DFT results

r²SCAN predicts that the (20-1) surface of CsGa4O(OH)3F8 (Cm) has a surface energy of 0.55 J/m^2. r²SCAN predicts that tetragonal HfGaAlGe (I-4m2) has a modulus of rigidity of 57 GPa and an elastic modulus (E) of 146 GPa. r²SCAN predicts that triclinic V48Ga15BC15O (P1) has a computed band gap E_g of 0.00 eV. r²SCAN predicts that rhombohedral Mo4Ni6AlSi (R-3m) (remark: the magnetic order is undecided) has a net magnetic moment μ of 0.19 μB per atom. r²SCAN gives Th2PaP4 (I-42d) a ρ_calc of 8.68 g cm⁻³, a cohesive energy E_c of 6.05 eV/atom and a Fermi-level density of states of 0.625 per eV per atom. r²SCAN gives hexagonal Mg3Pt (P6_3/mmc) a bulk elastic modulus of 77 GPa. PBEsol gives Y2Ni2In (Cmmm) a formation enthalpy of -0.55 eV/atom. r²SCAN+rVV10 gives the (3-14) surface of LiZn3InS5 (P1) a surface energy of 0.69 J/m^2. r²SCAN predicts that NaLa2Th3 (P-3m1) has a net magnetic moment μ of 0.00 μB per atom. an optimally tuned hybrid (PBE-based) gives monoclinic KPbBiTeO6 (P2_1) an optimally tuned short-range exact-exchange fraction of 24.7 % and a spatial spread of the Wannier orbital on which the hybrid functional is tuned of 0.97 Å². r²SCAN predicts that LaCuO3 (R-3c) has a computed band gap E_g of 0.45 eV. r²SCAN gives orthorhombic Mn8Si2B3 (Pmmn) (remark: the magnetic order is undecided) a net magnetic moment μ of 0.00 μB per atom. r²SCAN predicts that tetragonal Ti2C (I4_1/amd) has a formation enthalpy of -0.70 eV/atom. r²SCAN gives orthorhombic YCuOBr2 (Cmme) a formation enthalpy of -2.06 eV/atom. r²SCAN gives orthorhombic SrSc4InON2 (Cmcm) a bulk elastic modulus of 78 GPa. r²SCAN predicts that cubic Li2WO4 (Fd-3m) has a net magnetic moment μ of 0.00 μB per atom. r²SCAN predicts that trigonal Ti4In2C3 (P-3m1) has a net magnetic moment μ of 0.00 μB per atom. r²SCAN+U gives orthorhombic Ni7Al2O10 (Pmma) a ρ_calc of 5.91 g cm⁻³ and a decomposition energy (negative if stable) of 21 meV per atom. r²SCAN+rVV10 predicts that CH3NH3TlGe2Br6 (R3) has a net magnetic moment μ of 0.00 μB per atom. r²SCAN+rVV10 gives tetragonal KInGe4Se10 (I-4) a modulus of rigidity of 5 GPa and an elastic modulus (E) of 13 GPa. r²SCAN+rVV10 gives orthorhombic BaO6 (Ccce) a maximum local magnetic moment of 0.31 μB, a μ_0M of 0.00 T and a magnetic energy difference ΔE = E_other − E_FM (lowest-energy other order) of -4 meV per magnetic atom. r²SCAN predicts that trigonal La3Ag4Zn2As6 (P31m) has a net magnetic moment μ of 0.00 μB per atom. r²SCAN+rVV10 gives monoclinic Li2BiTaO6 (Pc) a formation enthalpy of -2.18 eV/atom. r²SCAN predicts that Ba4GeO (Cmcm) has an atomic volume of 41.6 Å³/atom. As measured, SnO2 (phase not stated) has a band gap of 3.5 eV (approximate value, undoped n-type). G0W0 with spin-orbit coupling predicts that SnO2 (P21/c) has a computed band gap E_g of 3.62 eV. r²SCAN predicts that monoclinic NaCaLa3Pt5As5 (Cc) has a net magnetic moment μ of 0.00 μB per atom. r²SCAN+U+rVV10 predicts that rhombohedral KNiP3O9 (R3) (remark: the magnetic order is undecided) has a maximum local magnetic moment of 1.74 μB, a μ_0M of 0.12 T and a magnetic energy difference ΔE = E_other − E_FM (lowest-energy other order) of 0.0 meV per magnetic atom. r²SCAN gives V19S36 (P1) a ρ_calc of 3.49 g cm⁻³, a decomposition energy (negative if stable) of 25 meV per atom and a cohesive energy E_c of 4.61 eV/atom. r²SCAN gives tetragonal RbIn4As3Te2 (P-4m2) a net magnetic moment μ of 0.00 μB per atom. rev-vdW-DF2 predicts that triclinic BiSn5Se6 (P-1) has a ρ_calc of 6.48 g cm⁻³, a decomposition energy (negative if stable) of 37 meV per atom and a Fermi-level density of states of 0.23 per eV per atom. r²SCAN predicts that rhombohedral Ca3ZnMnO6 (R-3c) has a formation enthalpy of -2.68 eV/atom. r²SCAN gives the (001) facet of monoclinic Sc3Hf2N4 (C2/m) a surface energy of 2.16 J/m^2.